Computed values

We ran r²SCAN on Ga$_{2}$La$_{6}$Ni (11$\bar{2}$0) (P$\bar{6}$2m, no. 189) (La termination above NiGa$_{2}$ and, on the other side, 2 La termination above La) and found that its mean surface energy is 0.84 J/m² and its mean tensile surface stress averaged over directions is 0.8 N/m.

We ran r²SCAN on the (100) surface of Ni2NbSn (Fm-3m) (ending in NbSn over 2 Ni and, on the other side, ending in 2 Ni over NbSn) and found that its mean surface energy is 1.99 J/m² and its mean tensile surface stress averaged over directions is 2.1 N/m.

We ran r²SCAN on Al$_{8}$Ge$_{3}$Sr$_{14}$ (01$\bar{1}$2) (R$\bar{3}$, no. 148) (2 Sr termination above Al and, on the other side, Al termination above Sr) and found that its mean surface energy is 0.58 J/m² and its mean tensile surface stress averaged over directions is 0.6 N/m.

When Ga$_{10}$La$_{2}$Pd (101) (I4/mmm, no. 139) (half a layer of La termination above Ga) is calculated with r²SCAN, the mean surface energy is 0.93 J/m² and the mean tensile surface stress averaged over directions is 1.5 N/m.